Computed values

According to HSE06 ΔSCF on r²SCAN+rVV10 geometries, an O atom (bonded to O) of intact adsorbed O3 on fluorinated monoclinic HfO2(-111), with 18.3 F per nm² (coverage 0.76 per nm²) (remark: its lab check passed, but had no case like this; the surface is metastable, as it has a lower form; less sure, as electrons probably drifted into a level that the hole pulls down) has an O 1s core-level binding energy (CLBE, from the surface's pre-adsorption vacuum level, aligned to one measured peak) of 540.97 eV and an O 1s chemical shift referenced to the substrate's own O 1s line of 3.02 eV.

At the r²SCAN ΔSCF on r²SCAN+rVV10 geometries level, an O atom (in HO4Ru; bonded to Ru, and to 2 Si of the surface) of reacted RuO4 (split into HO3Ru (with H from the slab, on Si) and O (on Si)) on hydrogen-terminated silicon (110) with one hydrogen atom on each outermost silicon atom (surface coverage 0.80 nm⁻²) (remark: its lab check passed, but had no case like this; other products may be lower) shows an O 1s core-level binding energy (CLBE, from the surface's pre-adsorption vacuum level, aligned to one measured peak) of 535.88 eV.

At the RPBE ΔSCF on r²SCAN+rVV10 geometries level, an O atom (bonded to C and Hf) of intact adsorbed Hf(OEt)4 on pristine Mo(110) (surface coverage 0.65 nm⁻²) (remark: its lab check passed, but had no case like this) shows a BE(O 1s) relative to the Fermi edge with single-line experimental calibration of 531.36 eV.

At the PBEsol ΔSCF on r²SCAN+rVV10 geometries level, a surface O atom (bonded to H and 3 Al; donating an H bond to O; 0.1 Å above the adsorbate-free surface's top heavy atom) beside reacted acetic acid (split into C2H3O2 (on Al) and H (on O)) on bare, unpassivated (1-102) surface of the α polymorph of Al₂O₃ (surface coverage 0.82 nm⁻²) (remark: other products may be lower) shows an O 1s core-level binding energy (CLBE, from the surface's pre-adsorption vacuum level, aligned to one measured peak) of 538.11 eV and an O 1s chemical shift referenced to the substrate's own O 1s line of 1.99 eV.

At the HSE06 ΔSCF on r²SCAN+rVV10 geometries level, a surface O atom (bonded to H and 2 Zn; 0.2 Å above the adsorbate-free surface's top heavy atom; one of 2 alike) beside intact adsorbed pyridine on (0001)-oriented wurtzite-phase ZnO, surface-hydroxylated to 5.6 bridging OH groups/nm² (surface coverage 0.92 nm⁻²) (remark: the slab has an unscreened polarization field; the slab's own field lowers the top's lines by roughly 0.2 eV against the substrate's; a bond of the surface opens) shows an O 1s core-level binding energy (CLBE, from the surface's pre-adsorption vacuum level, aligned to one measured peak) of 534.16 eV and an O 1s chemical shift referenced to the substrate's own O 1s line of 1.04 eV.

At the HSE06 ΔSCF on r²SCAN+rVV10 geometries level, an O atom (bonded to C, and to Ti of the surface) of intact adsorbed CF3COOH on bare, unpassivated (101) surface of the anatase polymorph of TiO₂ (surface coverage 0.86 nm⁻²) (remark: its lab check passed, but had no case like this) shows an O 1s core-level binding energy (CLBE, from the surface's pre-adsorption vacuum level, aligned to one measured peak) of 538.31 eV and an O 1s chemical shift referenced to the substrate's own O 1s line of 2.67 eV.

At the r²SCAN ΔSCF on r²SCAN+rVV10 geometries level, an O atom (in C2H7O3Si; bonded to H and Si; donating an H bond to O) of the adsorbed product of the step O-Si(OMe)3* + H2O → O-Si(OH)(OMe)2* + MeOH (earlier: Si(OMe)4 binds at O-H and loses OMe as MeOH) on a-SiO₂ (4.1 OH/nm²) (surface coverage 0.69 nm⁻²) (remark: its lab check passed, but had no case like this; one small patch, and a learned potential made the glass; the surface is metastable, as it has a lower form; the product may have lower forms) shows an O 1s core-level binding energy (CLBE, from the surface's pre-adsorption vacuum level, aligned to one measured peak) of 538.00 eV, an O 1s chemical shift referenced to the substrate's own O 1s line of -0.20 eV, an O 1s CLS in the initial-state approximation, relative to the substrate peak of -0.73 eV and a final-state (screening) contribution to the O 1s binding energy shift from the substrate line of 0.53 eV.

According to r²SCAN ΔSCF on r²SCAN+rVV10 geometries, an O atom (bonded to Mo, and to 2 Cu of the surface) of intact adsorbed MoO2Cl2 on bare Cu(100) (coverage 0.99 per nm²) (remark: its lab check passed, but had no case like this; at best metastable, as a reacted form is lower) has a BE(O 1s) relative to the Fermi edge with single-line experimental calibration of 530.52 eV.